First-principles data

formula; symmetry; method; result
LaAg2BiO2Se2; P4mm; HSE; computed band gap Eg 1.13 eV
CuSeO3·2H2O; P212121; r2SCAN shifted to the HSE06 gap; "optical absorption edge at 1 μm⁻¹ (direct transitions only) 4.17 eV; computed absorption onset relative to the band gap 0.02 eV; optical absorption edge at 10 μm⁻¹ (direct transitions only) 4.35 eV; α at 589 nm (direct transitions only) 0.00 per μm; theoretical maximum power conversion efficiency of a 0.5 μm thick solar cell from direct absorption 0.0 %"
BaMg2ZnSi; I4mm; r²SCAN; "ε1 at 633 nm -1.7; imaginary relative permittivity (2nk) at 633 nm 23"
Ca10As6O27C; P1; r2SCAN shifted to the HSE06 gap; "optical absorption edge at 1 μm⁻¹ (direct transitions only) 6.40 eV; computed absorption onset relative to the band gap 0.72 eV; optical absorption edge at 10 μm⁻¹ (direct transitions only) 7.12 eV; α at 589 nm (direct transitions only) 0.00 per μm; theoretical maximum power conversion efficiency of a 0.5 μm thick solar cell from direct absorption 0.0 %"